| Compound | Space group | Case | Theory | Remark | Result |
|---|---|---|---|---|---|
| Ru substituting for Ti at the coincidence interface of C54 TiSi2(001) with two sheets of graphene | - | substituting for Ti 1.7 Å from the interface plane, one solute atom per 0.59 nm², matched at 1:4 surface cells, rotated by 0.1°, graphene strained by -2.8% and -3.4%, with a the shortest axis and c the longest | r2SCAN+rVV10 | not checked against measurements; an idealized interface, with no sites tried inside the graphene; the solute relaxes over 1 Å off that site | E<sub>seg</sub> vs. substitutional solute in bulk TiSi<sub>2</sub> (E<sub>seg</sub> < 0: segregation favored) 0.22 eV |
| gas-phase reaction of Ru(CH2CHCH2)2(COD) and AlCl3 yielding Ru(CH2CHCH2)(COD)Cl and Al(CH2CHCH2)Cl2 | - | cod: 1,5-cyclooctadiene | r2SCAN-D4//ωB97X-D3(BJ) | not checked against measurements | Δ<sub>r</sub>H(298 K) 117.7 kJ/mol |
| reaction CoCl(CO)<sub>3</sub>(g) + e⁻ → CoCl(CO)<sub>2</sub>⁻(g) + CO(g) | - | - | CCSD(T)//ωB97X-D3(BJ) | not checked against measurements; some of this molecule's thresholds have a large triples correction; a ground state's spin is unsure | thermochemical threshold E<sub>th</sub>(0 K) -1.00 eV |
| SiH<sub>4</sub> adsorbate on Si-terminated TaSi<sub>2</sub>(10-12) bearing 15.7 F atoms nm⁻² | - | periodic surface cell of 1.53 square nanometres | rev-vdW-DF2 | this method missed its lab check on clean surfaces; the surface itself rearranges; the layer rearranges into a lower form than its reference; an adsorbed state may be short-lived; it may split as it lands; the layer has a lower arrangement that the search missed; the search may have missed a lower arrangement of the layer; may include a further rebuilding of the surface | E<sub>ads</sub> (negative if bound) -0.27 eV |
| gaseous TeEt2 | - | name: diethyltellurium | G0W0@ωB97X-D3(BJ)//ωB97X-D3(BJ) | - | binding energy of occupied level 1 counted down from the HOMO, degenerate levels counted once 7.6 eV |
| amorphous HfO2 on amorphous In3GaZn2O8 | - | Zn atom (bonded to 4 O at 1.89 to 1.98 Å; 3.9 Å from the defect's centre; 0.3 Å into the amorphous In3GaZn2O8 from the interface) at interstitial O (charge 0; 0.4 Å into the amorphous In3GaZn2O8 from the interface) in a stack | PBEsol ΔSCF on HSE06 geometries | atoms' shifts narrowly missed their lab check; one small model of the interface | Zn 2p chemical shift relative to the same atom in the absence of the defect -0.07 eV; contribution of initial-state effects to the zinc 2p XPS shift compared with the same atom without the defect -0.08 eV; core-hole screening contribution to the Zn 2p shift with respect to the same atom in the absence of the defect 0.01 eV |
| reaction of H<sub>3</sub>PO<sub>4</sub> with ScCl<sub>2</sub>(H<sub>2</sub>O)–OSc(OH)<sub>2</sub>(H<sub>2</sub>O) (model compound for Sc<sub>2</sub>O<sub>3</sub>) that cleaves the Sc–O linkage in aqueous solution | - | microsolvated by 3 extra waters, 1 mol/L etchant, metal binds the entering ligand first | ωB97M-V/C-PCM//B3LYP-D4 | this method missed its lab check; in ωB97M-V/SMD it lies below a neighboring minimum, so is no barrier from that side; includes the metal's uptake of water; the metal may hold too few waters; forms with a further bridge, which can be much lower, were left out | Gibbs energy ΔG of transition state 2 (transfer of hydrogen) relative to the infinitely separated reactants at 25 °C -141.5 kJ/mol |
| H_i defect in amorphous In-Si-Zn oxide, cation ratio In:Si:Zn = 3:1:2 | - | avg. over sites | r²SCAN | a learned potential made the glass; not checked against measurements; some of its traps are shallow in r2SCAN, and may ionise in a larger cell | energy of a hydroxyl group with two neighbouring trapped electrons, referenced to the hydride (net charge -1) -0.39 eV |
| Cl_i defect in amorphous In-Ga-Zn oxide, cation ratio In:Ga:Zn = 2:2:1 | - | - | HSE06 (relaxed in HSE06) | a learned potential made the glass; not checked against measurements; a lower hop is often missed; one hop doesn't show how mobile it is | standard deviation over sites of the lowest single-hop barrier for Cl migration, charge -1 0.56 eV |
| gas-phase reaction Sn(CH<sub>3</sub>)<sub>4</sub> + HBr → Sn(CH<sub>3</sub>)<sub>3</sub>Br + CH<sub>4</sub> | - | - | transition-state theory with Eckart tunneling on PBE0-D3(BJ)//ωB97X-D3(BJ) | the same calculation in ωB97M-V missed its lab check on rates | common logarithm of the high-pressure limiting rate coefficient in cm³ molecule⁻¹ s⁻¹ at 100 °C -21.4; common logarithm of the high-pressure limiting rate coefficient in cm³ molecule⁻¹ s⁻¹ at 200 °C -19.6; common logarithm of the high-pressure limiting rate coefficient in cm³ molecule⁻¹ s⁻¹ at 300 °C -18.4; common logarithm of the high-pressure limiting rate coefficient in cm³ molecule⁻¹ s⁻¹ at 400 °C -17.5 |
| bcc W Σ3 (111)[1-10] symmetric tilt GB with S at the boundary | - | interstitial solute, areal density 5.75 nm⁻² | PBEsol + SOC + Landauer transport | the same calculation in r2SCAN missed its lab check on pure metals' clean boundaries; the solute changed the boundary's structure; the functionals differ widely on the added resistance; may not be converged | ΔRA relative to the clean boundary 0.49 fΩ m²; areal resistance 1.94 fΩ m²; mean probability of electron backscattering at the interface 60.6 %; Landauer conductance per unit area 0.3130 ×10¹⁵ S/m² |
| otherwise H-covered Ge(001)-2×1 | - | reaction F* + H* → HF(g) (recombinative desorption) at facing atoms of two dimer rows (Ge-F and Sn-H), 2.56 nm² cell | transition-state theory on HSE06-D3(BJ)//r2SCAN+rVV10 | r2SCAN+rVV10 missed its lab check on barriers; a state with two lone dangling bonds may have a lower, spin-polarized form | log10[k(300 °C)/s⁻¹] -3.2; log10[k(400 °C)/s⁻¹] -0.8; log10[k(500 °C)/s⁻¹] 1.0 |
| solid Ti(C<sub>12</sub>H<sub>23</sub>P)<sub>2</sub>Cl<sub>4</sub> (SMILES of C<sub>12</sub>H<sub>23</sub>P: C<sub>1</sub>CCC(PC<sub>2</sub>CCCCC<sub>2</sub>)CC<sub>1</sub>) | - | 2 formula units per primitive cell of the P21/c molecular crystal | r2SCAN-D4//rev-vdW-DF2 | the same calculation in rev-vdW-DF2 missed its lab check on differences between like compounds; melting and decomposition are ignored; this method overstates metal-organics' vapor pressures, on average over tenfold | decimal logarithm of the saturated vapour pressure in Pa at 25 °C -10.2; decimal logarithm of the saturated vapour pressure in Pa at 275 °C 3.8; decimal logarithm of the saturated vapour pressure in Pa at 325 °C 5.1; decimal logarithm of the saturated vapour pressure in Pa at 375 °C 6.3; sublimation temperature at 1 Torr vapor pressure 498 K |
| alpha-germanium selenide | - | Sr-on-Ge substitution (SrGe) | HSE06 | - | only stable charge state 0.00 e |
| amorphous Y2O3 | - | one Ar atom | transition-state theory on PBE0-D3(BJ) on r2SCAN+rVV10 geometries | not checked against measurements; a learned potential made the glass; uncertain by an order of magnitude or more; a real film may be far more permeable; in some cells a lower path may be missing, or the gas only turns or shifts at the saddle, or the barrier is only a lower bound for its path, or one of the path's saddles is unconfirmed, so the barrier may be too low, or what the saddle joins is unconfirmed, or the top is approximate, as no saddle converged | 5-cell median of log₁₀ permeability at 25 °C in the dilute limit, with permeability in mol·m/(m²·s·Pa) -78.9; 5-cell median of log₁₀ permeability at 200 °C in the dilute limit, with permeability in mol·m/(m²·s·Pa) -55.0; 5-cell median of log₁₀ permeability at 400 °C in the dilute limit, with permeability in mol·m/(m²·s·Pa) -42.9 |
| pristine Cu(111) | - | surface Cu atom (bonded to 9 Cu, and to S of the adsorbate; level with the adsorbate-free surface's top heavy atom) beside intact adsorbed SF4, areal coverage of 1.14 per square nanometer | r2SCAN+rVV10 | - | minimum bond distance r<sub>min</sub>(Cu–Cu) 2.52 Å; d<sub>max</sub>(Cu–Cu) 2.54 Å; substrate–adsorbate bond distance d(Cu–S) 2.29 Å |
| interstitial O<sub>2</sub> in amorphous Ga-Zn-O (Ga:Zn = 5:1) | - | charge -1, as a superoxide ion, with O bonded to Ga at 2.05 Å, and O bonded to Ga at 2.07 Å, Zn at 2.38 Å | r²SCAN | a learned potential made the glass | O–O bond length 1.331 Å; highest harmonic frequency from a partial Hessian of the defect atoms only 1161 cm-1; average net Bader charge on that O -0.39 e |
| TS for cleavage of the Ge-Si bond of the SiGe cluster model Ge(SiH<sub>3</sub>)<sub>2</sub>(OH)-SiH<sub>3</sub> by acid hydrolysis with aqueous H<sub>3</sub>O⁺ | - | 3 further explicit waters, etchant at 1 mol/L, direct path with no adduct; at this point: Ge-O forms, Ge-Si breaks and H transfer | B3LYP-D4/C-PCM | - | d(Ge–Si) for the bond to the leaving group 3.460 Å; magnitude of the unstable-mode frequency 598 cm-1; length of the forming Ge–O bond 1.900 Å; forming bond–leaving group bond angle 158 ° |
| MIM structure with a monoclinic HfO<sub>2</sub>(001) dielectric and TiN(111) electrodes | - | O atom (bonded to 2 Hf at 2.15 to 2.17 Å and 3 Ti at 2.15 to 2.42 Å; 3.1 Å from the defect's centre; 1.4 Å outside the electrode's outer plane) at interstitial N (1.4 Å outside the electrode's outer plane) in a stack | r2SCAN ΔSCF | atoms' shifts narrowly missed their lab check; one small model of the interface; the shift's zero is unsure by a few tenths of an eV | O 1s core-level binding-energy shift ΔE<sub>B</sub> from the mean peak position 3 to 5.5 Å from the metal in monoclinic HfO<sub>2</sub>(001) with the defect absent 0.30 eV |
| SiO<sub>2</sub>(101) (α-cristobalite, 4.9 OCH<sub>3</sub> nm⁻²) | - | C atom (in CH3; bonded to 3 H, and to C of the surface) of reacted GaMe3 (split into C2H6Ga (on O) and C2H6 (with CH3 from the slab, with no bond to the surface)), areal coverage of 0.61 per square nanometer | HSE06 ΔSCF on r2SCAN+rVV10 geometries | its lab check passed, but had no case like this; other products may be lower | BE(C 1s) relative to E<sub>vac</sub> of the surface prior to adsorption (single-line experimental calibration) 289.38 eV |
| amorphous oxide with a metal composition of In:Ga:Zn = 3:1:1 | - | In atom (bonded to 5 O; 2.29 Å from the defect) at an O vacancy holding one H (charge +1; as H on metal; the missing O was bonded to 4 In; nearest metals In at 2.1 Å, In at 2.3 Å, In at 2.3 Å, In at 2.5 Å and In at 3.1 Å) | HSE06 on r2SCAN geometries | such values missed their lab check, which had only other elements; a learned potential made the glass | ¹¹⁵In quadrupole coupling C_Q (eQV_zz/h) -315 MHz |
| a-InGaO (In:Ga = 1:1) | - | O atom (bonded to 1 In and 2 Ga at 1.84 to 2.07 Å), pristine, quenched model 8 | r2SCAN with semicore states | such values missed their lab check; a learned potential made the glass | ¹⁷O C_Q 6.02 MHz |
| cleavage of the Ti–O bond by aqueous OH⁻ in the TiF<sub>3</sub>-OTi(OH)<sub>3</sub> cluster model of TiO<sub>2</sub> | - | reactants plus 3 explicit H2O, etchant conc. 1 M, hydrolysis route | PBE0-D3(BJ)/SMD//B3LYP-D4 | this method missed its lab check; the change with temperature is unreliable; rough, as its top isn't a saddle; the metal has fewer neighbors than in many solids, so may react far more easily than its film; the metal may hold too few waters; ωB97M-V's barriers on metals are below measured ones; forms with a further bridge, which can be much lower, were left out | common logarithm of the transition-state theory (TST) rate per bond per second in 1 molar etchant at 80 °C 8.0 |
| hexagonal HfB2 | #191 | zinc substitutional on boron, Δμ_i ≤ 0 and vacancy E_f ≥ 0 as the only bounds on the rich limits, no limits from other compounds | optB86b-vdW on r2SCAN geometries | not checked against measurements; may not be converged with the cell's size | Zn impurity formation energy in the Hf-rich limit, referenced to bulk Zn 1.57 eV; Zn impurity formation energy in the B-rich limit, referenced to bulk Zn 3.13 eV |